* Mg3RhCu2 in P-3m1: r2SCAN average net Bader charge per Mg atom 1.57 e, average net Bader charge per Rh atom -2.16 e, average net Bader charge per Cu atom -1.27 e
* Cu5Au2Si in I4/mmm: r2SCAN average net Bader charge per Cu atom 0.13 e, average net Bader charge per Au atom -0.38 e, average net Bader charge per Si atom 0.11 e
* K5Cr2S6 in Cc: r2SCAN+rVV10 average net Bader charge per K atom 0.82 e, average net Bader charge per Cr atom 1.32 e, average net Bader charge per S atom -1.13 e
* Co2PdPt6 in C2/m: r2SCAN average net Bader charge per Co atom 0.73 e, average net Bader charge per Pd atom 0.00 e, average net Bader charge per Pt atom -0.24 e
* MoMn2GeN in P4/mmm: r2SCAN average net Bader charge per Mo atom 0.77 e, average net Bader charge per Mn atom 0.79 e, average net Bader charge per Ge atom -0.72 e, average net Bader charge per N atom -1.63 e
* Eu3In2P4 in Pnnm: r2SCAN+rVV10 average net Bader charge per Eu atom 1.39 e, average net Bader charge per In atom 0.75 e, average net Bader charge per P atom -1.41 e
* CaAuAs in P63/mmc: r2SCAN average net Bader charge per Ca atom 1.48 e, average net Bader charge per Au atom -0.74 e, average net Bader charge per As atom -0.74 e
* La4NiPd3 in Pmm2: r2SCAN average net Bader charge per La atom 1.32 e, average net Bader charge per Ni atom -1.17 e, average net Bader charge per Pd atom -1.37 e
* Pr4V5Si4O22 in P-1: r2SCAN+U average net Bader charge per Pr atom 2.29 e, average net Bader charge per V atom 2.02 e, average net Bader charge per Si atom 3.33 e, average net Bader charge per O atom -1.48 e
* MgTa2O6 in Pmn21: r2SCAN average net Bader charge per Mg atom 1.77 e, average net Bader charge per Ta atom 3.06 e, average net Bader charge per O atom -1.31 e
* NaLaCu2P2 in P-3m1: r2SCAN average net Bader charge per Na atom 0.83 e, average net Bader charge per La atom 1.63 e, average net Bader charge per Cu atom 0.01 e, average net Bader charge per P atom -1.24 e
* La2CoB10 in Pbam: r2SCAN average net Bader charge per La atom 1.73 e, average net Bader charge per Co atom 0.08 e, average net Bader charge per B atom -0.35 e